## hexagonal W$_2$Ru$_3$Co$_3$ (P$\bar{6}$m2), neutral W on the Co site ($\mathrm{W_{Co}}$), 24-atom cell
DFT-PBEsol results
DOS within ~0.4 eV of E$_F$: 0.904 states/eV per atom

## trigonal Nb$_8$CN$_3$ (P$\bar{3}$m1), neutral N vacancy ($\mathrm{V_{N}}$) (site 1 of 2), 48-atom cell
HSE12s results
DOS within ~0.4 eV of E$_F$: 0.427 states/eV per atom

## cubic Sc$_6$Al$_2$N (Fm$\bar{3}$m)
DFT-PBEsol results
DOS within ~0.4 eV of E$_F$: 0.805 states/eV per atom

## tetragonal Hf$_5$Te$_4$ (I4/m), Y atom occupying a Hf lattice site ($\mathrm{Y_{Hf}}$) (12-fold site), 10% Y
DFT-PBEsol results
DOS within ~0.4 eV of E$_F$: 0.602 states/eV per atom

## orthorhombic Mn$_2$Zn$_5$Ga (Pbam), neutral Mn vacancy ($\mathrm{V_{Mn}}$), 32-atom cell
DFT-r2SCAN results
DOS within ~0.4 eV of E$_F$: 0.389 states/eV per atom
spin polarization ratio near the Fermi energy: -32.96 %
total spin moment per cell: 22.09 μ_B
maximum atom-resolved spin moment: 3.587 μ_B

## cubic Ba$_3$SrAu$_4$ (Im$\bar{3}$m)
DFT-PBEsol results
DOS within ~0.4 eV of E$_F$: 0.708 states/eV per atom

## tetragonal YGaAl$_2$ (P4/mmm), Tl atom occupying an Al lattice site ($\mathrm{Tl_{Al}}$), 1 in 16
DFT (LDA) results
DOS within ~0.4 eV of E$_F$: 0.359 states/eV per atom

## tetragonal MoPt$_2$Cu (P4/mmm)
DFT-HSE06 results
DOS within ~0.4 eV of E$_F$: 0.441 states/eV per atom